Calculated properties

We ran PET-OMat-S (machine-learned potential) on AgGaSn intermetallic in I4mm and found that its atomic volume is 21 Å3/atom.

We ran PET-OMat-S (machine-learned potential) on gold boride (Au2B3) in P63/mmc and found that its atomic volume is 12 Å3/atom.